{"compound": "free-standing (001) slab of antipolar orthorhombic (Pbca) Hf0.5Zr0.5O2 with 6 cation layers", "system": "indexing cell: 10.0 × 5.2 × 5.1 Å, cation order: alternating Hf/Zr planes, biaxial strain: +1.5%, adsorbates: none", "method": "r2SCAN on r2SCAN+rVV10 geometries", "remark": "not checked against measurements; it may have no barrier to the lower form; only metastable", "surface energy (mean of both faces, relative to the equally strained crystal) [J/m²]": 1.8, "energy relative to the bulk monoclinic (P21/c) phase without strain [meV per cation]": 566.7, "magnitude of the difference between its faces' vacuum levels [eV]": 0.00}
{"compound": "amorphous In-Ga oxide (In:Ga = 1:2)", "system": "Ga atom (with a share of the trapped electrons; neighbours O at 1.86, 1.89 and 1.91 Å; nearest metal Ga at 2.67 Å; 1.63 Å from the defect) at an O vacancy (charge 0; the missing O was bonded to 3 Ga; nearest metals Ga at 1.6 Å, Ga at 1.7 Å, Ga at 2.3 Å, Ga at 2.9 Å and Ga at 3.1 Å)", "method": "LAK ΔSCF on r2SCAN geometries", "remark": "not checked against measurements; a learned potential made the glass", "core-level Ga 2p binding-energy shift (relative to its element's mean in the defect-free film) [eV]": -0.33}
{"compound": "cubic Ni3Si", "space_group": "Pm-3m, no. 221", "system": "Co_Ni", "method": "optB86b-vdW on r2SCAN geometries", "magnetic moment of Co [μB]": 0}
{"compound": "AlN", "system": "Sb_N, net magnetization 0 μB (q = +6), 1 μB (q = +5)", "method": "r2SCAN", "remark": "one charge is never the lowest (negative U); an unsure charge correction", "mass-weighted displacement ΔQ between the charge states (+6/+5) [amu^½ Å]": 2.94, "largest displacement of an atom between the charge states (+6/+5) [Å]": 0.22}
{"compound": "amorphous InGaZnO4 quenched at 3 K/ps", "system": "O atom (neighbours Ga at 1.83 Å (which has 4 O), Zn at 1.97 Å (5 O), In at 2.15 Å (5 O)), defect-free quenched configuration #6", "method": "LAK ΔSCF on r2SCAN geometries", "remark": "not checked against measurements; a learned potential made the glass", "core-level O 1s binding-energy shift (relative to its element's mean in the defect-free film) [eV]": -0.21}
{"compound": "gas-phase dissociation Si(OMe)3(dmp) → Si(OMe)2(dmp) + OCH3", "system": "dmp: 3-dimethylaminopropyl", "method": "ωB97M-V//ωB97X-D3(BJ)", "remark": "not checked against measurements", "bond dissociation energy at 0 K [eV]": 5.15}
{"compound": "indium gallium oxide (amorphous, 1 In per 1 Ga)", "system": "In atom (bonded to 6 O; to 7 O without the defect; 2.05 Å from the defect) at an O vacancy (charge +2; the missing O was bonded to 3 In and 1 Ga; nearest metals In at 2.0 Å, In at 2.1 Å, Ga at 2.3 Å, In at 2.5 Å and Ga at 3.3 Å)", "method": "r2SCAN", "remark": "not checked against measurements; a learned potential made the glass; without the cell's charged background, about 0.2 eV higher per unit of positive charge; with the core hole its sign may differ", "initial-state In 1s binding-energy shift (relative to its element's mean in the defect-free film) [eV]": 0.04, "initial-state In 1s binding-energy shift (relative to the same atom without the defect) [eV]": 0.25}
{"compound": "aqueous conversion of [Zr(C4H3O6)(OH)2(H2O)2]⁻ (distorted pentagonal bipyramidal, singlet, ligand bound by 1 alcohol O, 1 alcohol OH and 1 carboxyl O, protonated at coordinated alcohol O) to [Zr(C4H4O6)(OH)3]⁻ (octahedral, singlet, ligand bound by 1 alcohol OH and 2 carboxyl O, protonated at alcohol O and coordinated alcohol O)", "system": "balanced by liquid water; ligand, in any protonation state: L-tartrate", "method": "r2SCAN-D4/SMD//B3LYP-D4 with no outer waters", "remark": "not checked against measurements", "standard Gibbs energy change at 25 °C [kJ/mol]": -15.7}
{"compound": "F-terminated α-cristobalite SiO2(101) (4.9 F/nm²)", "system": "surface F atom (bonded to C of the adsorbate; 0.3 Å above the adsorbate-free surface's top heavy atom) beside reacted CF2 (turned into CF3 (with F from the slab, on Si)), coverage = 0.61/nm2", "method": "r2SCAN on r2SCAN+rVV10 geometries", "remark": "other products may be lower", "Bader charge of F (ground state) [e]": -0.65, "Bader charge of F (with the core hole, counting its charge) [e]": 0.07}
{"compound": "CH4 adsorbed on Si/Ti-terminated Ti5Si3(0001)", "method": "r2SCAN+rVV10//rev-vdW-DF2", "remark": "the same calculation in rev-vdW-DF2 missed its lab check; run without spin, with rev-vdW-DF2's change with spin added; the program warned about an electronic state", "adsorption energy (negative if bound) [eV]": -0.28}
{"compound": "gaseous Se(NMe2)2", "system": "name: bis(dimethylamido)selenium", "method": "G0W0@ωB97X-D3(BJ)//ωB97X-D3(BJ)", "binding energy of occupied level 13 (counted from the highest, with levels of like energy grouped) [eV]": 18.9}
{"compound": "CH2CH2I on Ir(111) in the presence of preadsorbed EtCp (1.9 ligands/nm²)", "system": "1.61 nm² surface supercell", "method": "r2SCAN+rVV10//rev-vdW-DF2", "remark": "the same calculation in rev-vdW-DF2 missed its lab check on clean surfaces", "formation energy (against CH4(g), HI(g) and H2(g)) [eV]": 0.68}